Relaxed structures from a DFT study of B at the coincidence interface of Cu(111) with Si-terminated 3C-SiC(111)

They can include metastable forms and reference structures, such as a clean host or a free molecule. Learned potentials proposed many of the starting structures, and made any amorphous part.

A periodic cell (BC36Cu91Si36), relaxed in r2SCAN with the first 31 atoms held:
164
Lattice="8.8487 2.1895 0 -6.3205 6.5684 0 0 0 24.6907" pbc="T T T"
Si -6.311 6.565 21.035
Si -2.102 2.193 21.056
Si 0.854 2.906 21.062
Si 3.801 3.646 21.059
Si -4.214 4.379 21.062
Si -1.255 5.106 21.078
Si 1.691 5.828 21.056
Si -3.354 7.295 21.056
Si -0.404 8.031 21.062
C 4.23 1.941 21.624
C 2.111 4.128 21.624
C 5.064 4.869 21.624
C 1.278 1.195 21.674
C 7.186 2.686 21.674
C -0.829 3.401 21.689
C -2.945 5.589 21.689
C 0.008 6.327 21.689
C 2.941 7.057 21.674
Cu 1.317 2.078 23.549
Cu -1.25 2.238 23.498
Cu 6.401 2.279 23.549
Cu -0.014 4.308 23.487
Cu -2.566 4.429 23.487
Cu -3.741 6.535 23.498
Cu 1.226 6.544 23.498
Cu -6.311 6.565 23.499
Cu -1.185 6.579 23.487
Cu 3.686 6.581 23.549
Cu 3.895 2.175 23.578
Cu 2.481 4.3 23.578
Cu 5.029 4.463 23.578
Cu -0.048 1.427 0.895
Cu 2.517 1.434 0.908
Cu 5.058 1.432 0.901
Cu -1.318 3.626 0.872
Cu 1.217 3.595 0.895
Cu 3.761 3.624 0.916
Cu 6.276 3.639 0.909
Cu -5.084 5.83 0.9
Cu -2.544 5.83 0.874
Cu -0.021 5.789 0.872
Cu 2.49 5.798 0.904
Cu 5.008 5.842 0.902
Cu 1.245 7.99 0.899
Cu -1.33 5.058 2.94
Cu 1.199 0.683 2.964
Cu -2.6 2.88 2.959
Cu -0.075 2.864 2.953
Cu 2.459 2.869 2.968
Cu 4.992 2.87 2.97
Cu 7.517 2.869 2.957
Cu -3.858 5.073 2.958
Cu 1.196 5.051 2.951
Cu 3.723 5.064 2.97
Cu -2.585 7.249 2.955
Cu -0.059 7.24 2.954
Cu 2.463 7.25 2.962
Cu -1.371 2.118 5.012
Cu 1.163 2.114 5.023
Cu 3.691 2.116 5.016
Cu 6.222 2.115 5.011
Cu -2.633 4.315 5.018
Cu -0.105 4.299 5.008
Cu 2.422 4.305 5.021
Cu 4.951 4.312 5.018
Cu -3.886 6.502 5.022
Cu -1.363 6.49 5.014
Cu 1.161 6.487 5.014
Cu 3.69 6.501 5.018
Cu 2.426 8.686 5.016
Cu -0.141 1.363 7.068
Cu 2.403 1.367 7.093
Cu 4.931 1.362 7.065
Cu -1.413 3.548 7.07
Cu 1.121 3.543 7.08
Cu 3.657 3.556 7.075
Cu 6.178 3.557 7.067
Cu -2.66 5.749 7.095
Cu -0.139 5.724 7.072
Cu 2.388 5.747 7.077
Cu -5.19 5.757 7.068
Cu 4.911 5.755 7.083
Cu 1.129 7.926 7.061
Cu 1.098 0.644 9.139
Cu -0.21 2.794 9.139
Cu 2.369 2.818 9.146
Cu 4.887 2.788 9.131
Cu 7.402 2.792 9.111
Cu -3.962 5.026 9.144
Cu -1.448 4.966 9.148
Cu 1.096 4.959 9.137
Cu 3.603 5.002 9.136
Cu 6.11 4.992 9.142
Cu -0.151 7.137 9.115
Cu 2.378 7.2 9.127
Cu -2.665 7.191 9.158
Cu 6.059 1.921 11.14
Cu -1.571 2.053 11.175
Cu 1.032 2.159 11.181
Cu 4.76 4.19 11.206
Cu -1.473 6.366 11.224
Cu 1.155 6.379 11.159
Cu -3.994 6.487 11.212
Cu 3.652 6.458 11.224
Cu 2.356 8.663 11.168
Cu 3.542 2.023 11.277
Cu -2.765 4.235 11.25
Cu -0.238 4.259 11.255
Cu 2.323 4.255 11.378
B 7.269 2.707 12.526
Si 2.984 0.742 13.413
Si 0.883 2.96 13.428
Si 3.826 3.657 13.43
Si -4.144 4.39 13.41
Si -1.223 5.138 13.404
Si 1.747 5.851 13.425
Si -2.067 2.299 13.493
Si -6.172 6.55 13.507
Si -0.438 7.992 13.466
C 1.314 1.258 14.117
C 4.243 1.963 14.111
C 7.213 2.69 14.145
C -0.787 3.446 14.129
C 2.152 4.154 14.113
C 5.09 4.871 14.111
C -2.903 5.615 14.107
C 0.059 6.334 14.105
C 3.012 7.045 14.12
Si 1.301 1.236 16.011
Si 4.244 1.955 16.011
Si 7.202 2.687 16.029
Si -0.806 3.428 16.018
Si 2.143 4.148 16.009
Si 5.09 4.873 16.012
Si -2.913 5.608 15.998
Si 0.039 6.335 16.005
Si 2.994 7.058 16.012
C -0.389 1.717 16.628
C 2.562 2.445 16.636
C 5.514 3.168 16.629
C -2.497 3.905 16.634
C 0.458 4.636 16.64
C 3.406 5.359 16.637
C -4.6 6.096 16.625
C -1.648 6.82 16.631
C 1.303 7.552 16.624
Si -0.398 1.71 18.527
Si 2.554 2.436 18.533
Si 5.503 3.167 18.533
Si -2.508 3.9 18.535
Si 0.445 4.626 18.538
Si 3.394 5.355 18.534
Si -4.61 6.087 18.522
Si -1.658 6.816 18.534
Si 1.289 7.546 18.525
C -2.08 2.196 19.149
C 3.816 3.652 19.144
C -6.298 6.573 19.14
C -3.349 7.296 19.149
C 0.863 2.917 19.152
C -4.196 4.389 19.152
C -1.242 5.112 19.166
C 1.704 5.847 19.151
C -0.392 8.032 19.151

A periodic cell (BC36Cu91Si36), relaxed in r2SCAN with the first 31 atoms held:
164
Lattice="8.8487 2.1895 0 -6.3205 6.5684 0 0 0 24.6907" pbc="T T T"
Si -6.311 6.565 21.035
Si -2.102 2.193 21.056
Si 0.854 2.906 21.062
Si 3.801 3.646 21.059
Si -4.214 4.379 21.062
Si -1.255 5.106 21.078
Si 1.691 5.828 21.056
Si -3.354 7.295 21.056
Si -0.404 8.031 21.062
C 4.23 1.941 21.624
C 2.111 4.128 21.624
C 5.064 4.869 21.624
C 1.278 1.195 21.674
C 7.186 2.686 21.674
C -0.829 3.401 21.689
C -2.945 5.589 21.689
C 0.008 6.327 21.689
C 2.941 7.057 21.674
Cu 1.317 2.078 23.549
Cu -1.25 2.238 23.498
Cu 6.401 2.279 23.549
Cu -0.014 4.308 23.487
Cu -2.566 4.429 23.487
Cu -3.741 6.535 23.498
Cu 1.226 6.544 23.498
Cu -6.311 6.565 23.499
Cu -1.185 6.579 23.487
Cu 3.686 6.581 23.549
Cu 3.895 2.175 23.578
Cu 2.481 4.3 23.578
Cu 5.029 4.463 23.578
Cu -0.011 1.368 0.895
Cu 2.553 1.376 0.904
Cu 5.094 1.376 0.898
Cu 1.255 3.537 0.895
Cu -1.279 3.569 0.874
Cu 3.797 3.567 0.919
Cu 6.316 3.581 0.913
Cu 0.018 5.733 0.871
Cu 2.531 5.739 0.905
Cu -5.044 5.77 0.903
Cu -2.507 5.774 0.873
Cu 5.05 5.785 0.907
Cu 1.286 7.93 0.893
Cu 0 2.75 2.949
Cu -1.256 4.947 2.94
Cu 0.019 7.13 2.947
Cu 1.273 0.57 2.961
Cu -2.523 2.764 2.962
Cu 2.534 2.753 2.969
Cu 5.069 2.759 2.973
Cu 7.594 2.75 2.96
Cu 1.271 4.938 2.952
Cu -3.778 4.96 2.959
Cu 3.801 4.952 2.973
Cu -2.51 7.14 2.955
Cu 2.543 7.136 2.963
Cu -1.258 1.942 5.012
Cu 1.269 1.944 5.022
Cu 6.333 1.946 5.016
Cu 3.804 1.953 5.022
Cu -2.517 4.143 5.02
Cu 0.007 4.13 5.002
Cu 2.539 4.134 5.018
Cu 5.063 4.146 5.028
Cu -3.776 6.335 5.016
Cu -1.247 6.329 5.005
Cu 1.277 6.321 5.007
Cu 3.81 6.336 5.022
Cu 2.544 8.515 5.023
Cu 0.002 1.134 7.08
Cu 2.551 1.146 7.081
Cu -1.258 3.316 7.066
Cu 1.273 3.324 7.072
Cu 3.803 3.337 7.099
Cu 6.32 3.329 7.074
Cu -5.029 5.53 7.082
Cu -2.501 5.529 7.072
Cu 0.016 5.508 7.057
Cu 2.544 5.525 7.062
Cu 5.066 5.534 7.097
Cu -1.245 7.713 7.077
Cu 1.279 7.704 7.062
Cu 1.288 0.364 9.13
Cu 0.001 2.504 9.138
Cu 2.535 2.531 9.145
Cu 7.556 2.515 9.129
Cu -1.237 4.674 9.115
Cu 1.3 4.706 9.119
Cu 6.304 4.709 9.142
Cu 0.025 6.876 9.114
Cu 2.566 6.931 9.117
Cu 5.057 2.511 9.171
Cu -3.743 4.746 9.151
Cu 3.805 4.739 9.159
Cu -2.495 6.904 9.153
Cu 1.416 6.088 11.139
Cu 2.519 8.402 11.134
Cu 6.273 1.614 11.213
Cu -1.326 1.737 11.205
Cu 0.071 3.883 11.2
Cu -1.311 5.969 11.157
Cu 3.868 6.163 11.192
Cu 3.732 1.686 11.259
Cu 1.243 1.771 11.308
Cu -2.544 3.866 11.254
Cu 2.622 3.914 11.265
Cu 5.058 3.854 11.267
Cu -3.822 6.136 11.254
B 0.042 6.515 12.526
Si 0.007 0.101 13.428
Si 2.936 0.804 13.429
Si -2.105 2.288 13.411
Si 0.856 3.005 13.424
Si 3.817 3.719 13.425
Si -4.198 4.456 13.411
Si 5.894 1.655 13.548
Si -1.318 5.157 13.455
Si 1.791 5.902 13.479
C 1.268 1.304 14.11
C 4.198 2.016 14.129
C 7.192 2.788 14.141
C -0.825 3.492 14.102
C 2.124 4.202 14.108
C 5.065 4.944 14.112
C -2.954 5.681 14.12
C 0.017 6.408 14.146
C 2.972 7.156 14.112
Si 1.272 1.28 16.003
Si 4.216 2.001 16.025
Si 7.178 2.747 16.023
Si -0.832 3.469 16.006
Si 2.123 4.191 16.012
Si 5.066 4.922 16.004
Si -2.944 5.653 16.013
Si 0.014 6.386 16.035
Si 2.965 7.118 16.005
C -0.408 1.767 16.635
C 2.535 2.486 16.639
C 5.486 3.216 16.636
C -2.518 3.948 16.633
C 0.434 4.679 16.632
C 3.381 5.41 16.63
C -4.626 6.142 16.63
C -1.673 6.861 16.638
C 1.277 7.6 16.629
Si -0.411 1.738 18.527
Si 2.538 2.463 18.535
Si 5.487 3.195 18.534
Si -2.52 3.924 18.535
Si 0.431 4.651 18.539
Si 3.38 5.383 18.53
Si -4.625 6.113 18.524
Si -1.672 6.841 18.541
Si 1.274 7.573 18.527
C 0.01 0.028 19.141
C 3.801 3.677 19.145
C 2.959 0.751 19.15
C 5.916 1.488 19.153
C -2.092 2.218 19.151
C 0.851 2.941 19.155
C -4.208 4.411 19.151
C -1.254 5.134 19.167
C 1.692 5.87 19.15

A periodic cell (BC36Cu90Si36), relaxed in r2SCAN with the first 31 atoms held:
163
Lattice="8.8487 2.1895 0 -6.3205 6.5684 0 0 0 24.6907" pbc="T T T"
Si -6.311 6.565 21.035
Si -2.102 2.193 21.056
Si 0.854 2.906 21.062
Si 3.801 3.646 21.059
Si -4.214 4.379 21.062
Si -1.255 5.106 21.078
Si 1.691 5.828 21.056
Si -3.354 7.295 21.056
Si -0.404 8.031 21.062
C 4.23 1.941 21.624
C 2.111 4.128 21.624
C 5.064 4.869 21.624
C 1.278 1.195 21.674
C 7.186 2.686 21.674
C -0.829 3.401 21.689
C -2.945 5.589 21.689
C 0.008 6.327 21.689
C 2.941 7.057 21.674
Cu 1.317 2.078 23.549
Cu -1.25 2.238 23.498
Cu 6.401 2.279 23.549
Cu -0.014 4.308 23.487
Cu -2.566 4.429 23.487
Cu -3.741 6.535 23.498
Cu 1.226 6.544 23.498
Cu -6.311 6.565 23.499
Cu -1.185 6.579 23.487
Cu 3.686 6.581 23.549
Cu 3.895 2.175 23.578
Cu 2.481 4.3 23.578
Cu 5.029 4.463 23.578
Cu -0.006 1.452 0.912
Cu 2.556 1.462 0.921
Cu 5.098 1.458 0.913
Cu -1.277 3.65 0.886
Cu 1.258 3.62 0.912
Cu 3.803 3.648 0.931
Cu 6.319 3.661 0.921
Cu 0.019 5.815 0.886
Cu 2.533 5.821 0.921
Cu -5.042 5.855 0.91
Cu -2.504 5.855 0.885
Cu 5.051 5.865 0.912
Cu 1.288 8.015 0.911
Cu 1.278 0.732 2.988
Cu -2.52 2.924 2.979
Cu 0.004 2.914 2.979
Cu 2.54 2.918 2.999
Cu 5.073 2.915 3
Cu 7.598 2.918 2.988
Cu -3.776 5.121 2.978
Cu -1.25 5.108 2.965
Cu 1.277 5.101 2.979
Cu 3.808 5.112 2.999
Cu -2.505 7.299 2.978
Cu 0.025 7.291 2.978
Cu 2.546 7.299 2.987
Cu -2.513 4.383 5.045
Cu 0.016 4.374 5.046
Cu -1.239 6.568 5.045
Cu -1.254 2.189 5.056
Cu 1.275 2.187 5.057
Cu 3.804 2.185 5.062
Cu 6.342 2.184 5.058
Cu 2.546 4.382 5.061
Cu 5.078 4.374 5.061
Cu -6.302 6.568 5.055
Cu -3.771 6.573 5.053
Cu 1.287 6.561 5.054
Cu 3.811 6.572 5.056
Cu 0.013 1.454 7.124
Cu 2.535 1.455 7.15
Cu 5.08 1.464 7.119
Cu 1.29 3.645 7.118
Cu 3.815 3.648 7.127
Cu -1.251 3.652 7.116
Cu -5.033 5.847 7.123
Cu -2.498 5.847 7.115
Cu 0.027 5.829 7.115
Cu 5.076 5.836 7.118
Cu 2.556 5.852 7.148
Cu 1.295 8.023 7.123
Cu 6.353 3.637 7.151
Cu 1.243 0.727 9.236
Cu -2.516 2.919 9.192
Cu 0.005 2.934 9.156
Cu 2.555 2.918 9.203
Cu 5.082 2.922 9.204
Cu 7.635 2.879 9.239
Cu -3.742 5.119 9.154
Cu -1.237 5.109 9.198
Cu 1.297 5.096 9.191
Cu 3.818 5.107 9.202
Cu -2.496 7.311 9.191
Cu 0.022 7.273 9.155
Cu 2.575 7.338 9.235
Cu -1.253 2.111 11.216
Cu 6.376 2.117 11.226
Cu 1.208 2.197 11.224
B -6.305 6.565 11.156
Cu -3.829 6.623 11.213
Cu 1.364 6.596 11.213
Cu 3.865 6.638 11.221
Cu -2.493 4.389 11.285
Cu 0.016 4.384 11.286
Cu 2.556 4.394 11.348
Cu -1.238 6.559 11.286
Cu 3.804 2.188 11.351
Cu 5.093 4.375 11.353
Si -6.31 6.565 13.317
Si 2.95 0.732 13.447
Si 0.833 2.939 13.443
Si -4.175 4.381 13.444
Si 6.752 4.366 13.446
Si -1.255 5.105 13.433
Si 1.702 5.84 13.445
Si -0.423 7.997 13.444
Si 3.802 3.646 13.462
C 1.253 1.214 14.062
C 4.221 1.94 14.104
C 7.182 2.655 14.061
C -0.846 3.406 14.114
C 2.114 4.136 14.104
C 5.07 4.862 14.104
C -2.932 5.602 14.114
C 0.013 6.309 14.114
C 2.969 7.068 14.061
Si 1.264 1.213 15.971
Si 4.221 1.942 16.006
Si 7.177 2.665 15.97
Si -0.838 3.403 16.006
Si 2.116 4.135 16.006
Si 5.068 4.861 16.006
Si -2.938 5.596 16.005
Si 0.011 6.318 16.006
Si 2.963 7.06 15.97
C -0.416 1.696 16.613
C 2.531 2.426 16.617
C 5.494 3.156 16.617
C -2.521 3.892 16.635
C 0.429 4.616 16.635
C 3.38 5.357 16.617
C -4.627 6.084 16.613
C -1.673 6.809 16.635
C 1.278 7.537 16.613
Si -0.413 1.698 18.512
Si 2.536 2.427 18.521
Si 5.49 3.16 18.521
Si -2.522 3.892 18.534
Si 0.429 4.615 18.534
Si 3.378 5.352 18.521
Si -4.627 6.08 18.512
Si -1.673 6.81 18.534
Si 1.275 7.538 18.512
C -2.092 2.188 19.147
C 3.801 3.646 19.135
C -4.211 4.383 19.15
C 1.69 5.839 19.148
C -6.311 6.565 19.139
C -3.363 7.289 19.147
C -0.403 8.026 19.15
C 0.848 2.907 19.15
C -1.255 5.106 19.168

A periodic cell (BC36Cu90Si36), relaxed in r2SCAN with the first 31 atoms held:
163
Lattice="8.8487 2.1895 0 -6.3205 6.5684 0 0 0 24.6907" pbc="T T T"
Si -6.311 6.565 21.035
Si -2.102 2.193 21.056
Si 0.854 2.906 21.062
Si 3.801 3.646 21.059
Si -4.214 4.379 21.062
Si -1.255 5.106 21.078
Si 1.691 5.828 21.056
Si -3.354 7.295 21.056
Si -0.404 8.031 21.062
C 4.23 1.941 21.624
C 2.111 4.128 21.624
C 5.064 4.869 21.624
C 1.278 1.195 21.674
C 7.186 2.686 21.674
C -0.829 3.401 21.689
C -2.945 5.589 21.689
C 0.008 6.327 21.689
C 2.941 7.057 21.674
Cu 1.317 2.078 23.549
Cu -1.25 2.238 23.498
Cu 6.401 2.279 23.549
Cu -0.014 4.308 23.487
Cu -2.566 4.429 23.487
Cu -3.741 6.535 23.498
Cu 1.226 6.544 23.498
Cu -6.311 6.565 23.499
Cu -1.185 6.579 23.487
Cu 3.686 6.581 23.549
Cu 3.895 2.175 23.578
Cu 2.481 4.3 23.578
Cu 5.029 4.463 23.578
Cu -0.027 1.493 0.908
Cu 2.536 1.5 0.921
Cu 5.077 1.496 0.916
Cu -1.301 3.687 0.886
Cu 1.235 3.66 0.91
Cu 3.78 3.688 0.928
Cu 6.298 3.7 0.916
Cu -5.063 5.894 0.908
Cu -2.525 5.893 0.885
Cu -0.004 5.853 0.887
Cu 2.507 5.86 0.919
Cu 5.027 5.904 0.911
Cu 1.264 8.054 0.911
Cu 1.235 0.811 2.98
Cu -2.569 3 2.981
Cu -0.041 2.992 2.98
Cu 2.498 2.993 2.994
Cu 5.031 2.995 2.991
Cu 7.554 2.996 2.978
Cu -3.819 5.196 2.978
Cu -1.293 5.182 2.967
Cu 1.233 5.174 2.981
Cu 3.76 5.188 2.997
Cu -2.546 7.374 2.98
Cu -0.017 7.366 2.979
Cu 2.503 7.375 2.982
Cu -0.048 0.116 5.041
Cu -1.324 2.306 5.047
Cu 6.28 2.3 5.044
Cu -3.835 6.69 5.042
Cu -1.303 6.679 5.047
Cu 1.223 6.668 5.046
Cu 1.213 2.303 5.051
Cu 3.749 2.305 5.054
Cu -2.574 4.491 5.052
Cu -0.051 4.487 5.058
Cu 2.477 4.484 5.064
Cu 4.997 4.489 5.063
Cu 3.747 6.684 5.052
Cu -0.074 1.617 7.103
Cu 2.47 1.623 7.119
Cu 5.007 1.617 7.112
Cu -1.322 3.79 7.15
Cu 1.197 3.784 7.148
Cu 6.241 3.803 7.112
Cu -5.115 6.002 7.1
Cu -2.588 5.993 7.105
Cu -0.059 5.982 7.122
Cu 2.471 5.976 7.122
Cu 4.986 5.989 7.126
Cu 1.207 8.168 7.093
Cu 3.706 3.791 7.17
Cu 1.188 0.935 9.142
Cu 7.484 3.087 9.124
Cu 3.744 0.937 9.159
Cu -2.626 3.112 9.194
Cu 4.967 3.114 9.212
Cu -3.871 5.321 9.168
Cu -1.358 5.307 9.175
Cu 1.193 5.297 9.182
Cu 3.713 5.285 9.223
Cu -0.062 7.477 9.18
Cu 2.468 7.484 9.152
Cu -0.062 3.081 9.264
Cu 2.39 3.079 9.326
Cu -0.024 0.288 11.149
Cu -1.355 2.367 11.209
B 0.911 2.724 11.186
Cu -0.145 4.64 11.226
Cu 1.228 6.804 11.246
Cu -3.877 6.919 11.18
Cu 6.24 2.383 11.253
Cu 3.659 2.451 11.328
Cu -2.622 4.638 11.284
Cu 2.376 4.593 11.342
Cu -1.355 6.833 11.289
Cu 3.748 6.827 11.259
Cu 4.973 4.603 11.406
Si 0.876 2.856 13.341
Si 6.768 4.315 13.449
Si -1.226 5.071 13.426
Si 1.717 5.816 13.446
Si -3.326 7.262 13.442
Si -0.398 7.976 13.446
Si 2.566 8.711 13.445
Si 3.817 3.613 13.474
Si -4.159 4.341 13.454
C 1.299 1.184 14.077
C 4.247 1.911 14.121
C 7.194 2.621 14.107
C -0.802 3.356 14.062
C 2.118 4.09 14.069
C 5.09 4.825 14.107
C -2.905 5.561 14.108
C 0.031 6.283 14.113
C 2.994 7.014 14.102
Si 1.29 1.192 15.977
Si 4.238 1.92 16.014
Si 7.188 2.641 16
Si -0.813 3.371 15.974
Si 2.124 4.105 15.985
Si 5.082 4.835 16.01
Si -2.919 5.568 16.003
Si 0.026 6.295 16.005
Si 2.981 7.026 15.999
C -0.396 1.674 16.614
C 2.548 2.407 16.623
C 5.505 3.135 16.633
C -2.498 3.864 16.622
C 0.442 4.59 16.624
C 3.391 5.322 16.62
C -4.608 6.06 16.618
C -1.658 6.785 16.636
C 1.292 7.511 16.626
Si -0.403 1.686 18.512
Si 2.545 2.415 18.524
Si 5.497 3.147 18.53
Si -2.509 3.876 18.527
Si 0.437 4.599 18.527
Si 3.385 5.333 18.523
Si -4.616 6.066 18.514
Si -1.664 6.795 18.535
Si 1.283 7.523 18.52
C -2.083 2.176 19.148
C 3.809 3.633 19.142
C -4.201 4.368 19.146
C 1.697 5.824 19.148
C -6.303 6.553 19.139
C -3.355 7.278 19.148
C 0.857 2.896 19.151
C -1.247 5.092 19.165
C -0.396 8.014 19.153

A periodic cell (BC36Cu90Si36), relaxed in r2SCAN with the first 31 atoms held:
163
Lattice="8.8487 2.1895 0 -6.3205 6.5684 0 0 0 24.6907" pbc="T T T"
Si -6.311 6.565 21.035
Si -2.102 2.193 21.056
Si 0.854 2.906 21.062
Si 3.801 3.646 21.059
Si -4.214 4.379 21.062
Si -1.255 5.106 21.078
Si 1.691 5.828 21.056
Si -3.354 7.295 21.056
Si -0.404 8.031 21.062
C 4.23 1.941 21.624
C 2.111 4.128 21.624
C 5.064 4.869 21.624
C 1.278 1.195 21.674
C 7.186 2.686 21.674
C -0.829 3.401 21.689
C -2.945 5.589 21.689
C 0.008 6.327 21.689
C 2.941 7.057 21.674
Cu 1.317 2.078 23.549
Cu -1.25 2.238 23.498
Cu 6.401 2.279 23.549
Cu -0.014 4.308 23.487
Cu -2.566 4.429 23.487
Cu -3.741 6.535 23.498
Cu 1.226 6.544 23.498
Cu -6.311 6.565 23.499
Cu -1.185 6.579 23.487
Cu 3.686 6.581 23.549
Cu 3.895 2.175 23.578
Cu 2.481 4.3 23.578
Cu 5.029 4.463 23.578
Cu 0.017 1.412 0.91
Cu 2.579 1.419 0.918
Cu 5.119 1.417 0.91
Cu -1.253 3.611 0.886
Cu 1.282 3.579 0.912
Cu 3.824 3.608 0.927
Cu 6.344 3.623 0.92
Cu -5.019 5.814 0.914
Cu -2.481 5.816 0.884
Cu 0.042 5.774 0.885
Cu 2.555 5.781 0.918
Cu 5.076 5.826 0.914
Cu 1.311 7.973 0.908
Cu 1.325 0.655 2.989
Cu -2.473 2.846 2.98
Cu 0.051 2.836 2.978
Cu 2.588 2.836 2.995
Cu 5.12 2.837 2.989
Cu 7.645 2.837 2.984
Cu -3.728 5.042 2.979
Cu -1.203 5.029 2.966
Cu 1.322 5.021 2.981
Cu 3.851 5.034 2.991
Cu -2.459 7.217 2.982
Cu 0.07 7.212 2.974
Cu 2.592 7.219 2.985
Cu -1.183 2.072 5.047
Cu -2.439 4.264 5.05
Cu 5.137 4.263 5.044
Cu -1.167 6.446 5.048
Cu 1.353 6.443 5.05
Cu 3.88 6.454 5.05
Cu 1.348 2.077 5.059
Cu 3.885 2.064 5.053
Cu 6.409 2.066 5.053
Cu 0.088 4.257 5.054
Cu 2.614 4.255 5.055
Cu -3.706 6.452 5.057
Cu 2.614 8.639 5.051
Cu 0.109 1.308 7.102
Cu 2.646 1.303 7.12
Cu 5.186 1.294 7.136
Cu -1.151 3.493 7.123
Cu 3.906 3.481 7.119
Cu 6.423 3.5 7.107
Cu -4.957 5.675 7.128
Cu -2.405 5.69 7.117
Cu 0.128 5.671 7.135
Cu 2.641 5.674 7.121
Cu 5.167 5.688 7.112
Cu 1.38 7.861 7.116
Cu 1.385 3.504 7.157
Cu 7.7 2.736 9.134
Cu 1.387 0.537 9.16
Cu -2.403 2.742 9.19
Cu 0.133 2.722 9.183
Cu 2.673 2.708 9.203
Cu 5.197 2.719 9.202
Cu -3.648 4.94 9.162
Cu -1.126 4.906 9.188
Cu 3.954 4.898 9.159
Cu -2.369 7.115 9.202
Cu 0.168 7.071 9.212
Cu 2.639 7.069 9.216
Cu 1.426 4.94 9.292
Cu 6.481 1.878 11.22
Cu -1.139 1.955 11.234
B 1.691 6.09 11.171
Cu -3.654 6.388 11.234
Cu 3.956 6.367 11.189
Cu 2.609 8.491 11.163
Cu 1.379 1.972 11.287
Cu 2.764 4.147 11.277
Cu 5.249 4.143 11.32
Cu -2.369 4.188 11.285
Cu 0.204 4.175 11.281
Cu -1.03 6.301 11.276
Cu 3.974 1.937 11.41
Si 1.677 5.913 13.334
Si -2.116 2.22 13.444
Si 0.822 2.978 13.443
Si -4.21 4.419 13.439
Si -1.278 5.132 13.432
Si -0.022 0.055 13.45
Si 2.92 0.767 13.456
Si 5.873 1.482 13.46
Si 3.796 3.686 13.456
C 1.244 1.268 14.103
C 4.194 1.979 14.108
C 7.139 2.706 14.112
C -0.859 3.439 14.116
C 2.098 4.202 14.058
C 5.052 4.904 14.11
C -2.956 5.634 14.107
C 0.001 6.35 14.076
C 2.939 7.097 14.072
Si 1.255 1.249 15.999
Si 4.205 1.97 16.01
Si 7.153 2.698 16.003
Si -0.85 3.431 16.007
Si 2.103 4.174 15.978
Si 5.053 4.89 16.008
Si -2.955 5.623 16.002
Si 0 6.346 15.982
Si 2.943 7.081 15.975
C -0.43 1.725 16.627
C 2.52 2.465 16.619
C 5.471 3.185 16.632
C -2.533 3.919 16.635
C 0.419 4.645 16.623
C 3.366 5.381 16.619
C -4.643 6.108 16.615
C -1.683 6.833 16.625
C 1.261 7.561 16.617
Si -0.421 1.715 18.521
Si 2.529 2.448 18.523
Si 5.479 3.176 18.53
Si -2.529 3.908 18.534
Si 0.423 4.632 18.527
Si 3.369 5.366 18.522
Si -4.635 6.094 18.514
Si -1.679 6.824 18.529
Si 1.265 7.551 18.514
C 0.001 0.009 19.14
C 2.951 0.736 19.143
C 3.793 3.662 19.142
C 1.683 5.852 19.148
C 5.909 1.471 19.151
C -2.1 2.202 19.151
C 0.842 2.924 19.151
C -4.217 4.396 19.15
C -1.26 5.119 19.165
